formula; space group; system; theory; remark; result
ordered Hg₀.₄Zn₀.₆S₀.₂Se₀.₈; No. 160; -; Stillinger-Weber (force field); -; "elastic stiffness constant C44 22.15 GPa; Voigt-Reuss-Hill Poisson ratio ν_VRH 0.322; polycrystalline longitudinal elastic wave velocity v_l 3.914 km/s; aggregate shear-wave velocity V_S 2.004 km/s; Debye temperature Θ_D from the average sound velocity 230.9 K"
InAl3Sb2As2; Cm; +1.6% biaxial strain in the (010) plane, other dimensions held; r2SCANh; -; theoretical E_g^dir 0.611 eV
RbScC₂S₄O₂; No. 2; -; DFT (PBEsol); -; total (electronic + ionic) dielectric constant 10.6
ordered InTe₀.₂₅Se₀.₂₅S₀.₅; No. 160; -; vdW-DF3-opt2; -; heat of formation -0.47 eV per atom
ordered NbAs₀.₅P₀.₅; No. 44; -; DFT (r2SCAN); -; "density of states within about 0.2 eV of the Fermi energy 0.159 states/eV per atom; average v_F 3.423 10⁵ m/s; direction-averaged Drude plasma frequency 1.628 eV; bulk resistivity × MFP, directional mean 87.92 10⁻¹⁶ Ω m²"
Li-Ag-Cu compound Li₅AgCu₄; No. 65; under uniaxial strain of -2.25% in the [100] direction; hybrid DFT (HSE06); without LO-TO splitting; highest Γ-point phonon frequency 433 cm^-1
Ca-Ni-In compound Ca₂NiIn; No. 123; -; DFT (r2SCAN); -; "crystallographic density D_x 4.429 g/cc; ⟨d_NN⟩ 3.067 Å; Ni–neighbour distance averaged over the 8 closest atoms 2.979 Å"
BaAsO₃; No. 225; -; hybrid DFT (HSE06); -; heat of formation -1.85 eV per atom
barium platinum boride BaPt₃B₂; No. 191; -; DFT-LDA; doubtful: it includes the strain energy of another functional's geometry; heat of formation -0.40 eV per atom
GeSi5N8; F-43m; at 6 GPa; DFT (r2SCAN); -; atomic volume 8.3 A^3/atom
indium scandium oxide InScO₃; No. 74; -; MACE-MPA-0 (machine-learned potential); -; "G_H 72.58 GPa; polycrystalline Young's modulus (Hill) 187.2 GPa; Voigt-Reuss-Hill Poisson ratio ν_VRH 0.290; polycrystalline longitudinal elastic wave velocity v_l 6.713 km/s; aggregate shear-wave velocity V_S 3.653 km/s; Debye temperature Θ_D from the average sound velocity 520.2 K"
Ta₂VCN₂; No. 8; -; hybrid DFT (HSE06); -; theoretical bandgap 0.00 eV
TiInSeS; No. 160; fixed ZrInSeS cell; DFT-LDA; -; theoretical bandgap 0.00 eV
Ba₃O₂Te; No. 164; -; DFT (PBEsol); -; incompressibility 55 GPa
zirconium titanium tin selenide ZrTiSnSe₆; No. 156; under uniaxial strain of +1.5% in the [0001] direction; rVV10; -; "total energy per atom referenced to zero strain 0.560 meV/atom; σ_uniaxial (tensile > 0) 0.486 GPa"
ordered ZnAl₁.₅Ga₀.₅O₄; No. 166; -; DFT (r2SCAN); -; "direction-averaged optical dielectric constant 3.373; orientationally averaged refractive index in the long-wavelength limit 1.837; birefringence (n_e − n_o) 0.028"
Li₂BaAsP; No. 107; -; DFT (PBEsol); -; atomic volume 20.4 A^3/atom
BaSb₂O₆ (barium metaantimonate); No. 123; -; DFT (r2SCAN); -; "a 3.948 Å; cell parameter along the c axis 8.075 Å; crystallographic density D_x 6.293 g/cc; ⟨d_NN⟩ 2.058 Å; shortest Sb–neighbor distance in the first coordination shell 1.890 Å; longest Sb–X distance (X = first-shell neighbor) 2.148 Å"
NaAgO; Cmme; -; DFT (PBEsol); -; "hole effective mass (harmonic mean over directions) 0.625 m_e; G_H 23.89 GPa; polycrystalline Young's modulus (Hill) 63.20 GPa; Voigt-Reuss-Hill Poisson ratio ν_VRH 0.323; polycrystalline longitudinal elastic wave velocity v_l 4.124 km/s"
Co-Au-Cu-Sn compound CoAu₂CuSn₂; No. 71; -; hybrid DFT (HSE06); "not the ground state; doubtful"; frequency of the lowest Γ-point optical mode (negative values denote imaginary frequencies) 48.46 cm^-1
MnPt3O6; Cmmm; -; AM05; not the ground state; total magnetic moment per atom 0.49 μ_B/atom
cesium sodium indium hydride Cs₂NaInH₆; No. 225; -; r2SCAN+D3(BJ); -; heat of formation -0.24 eV per atom
indium tin antimonide InSnSb; No. 186; under uniaxial strain of +2.4% in the [0001] direction; PET-OMAD-S (machine-learned potential); -; frequency of the lowest Γ-point optical mode (negative values denote imaginary frequencies) 46.05 cm^-1
CH4; I-43m; at 1.5 GPa; vdW-DF-C09; -; theoretical E_g^dir 8.040 eV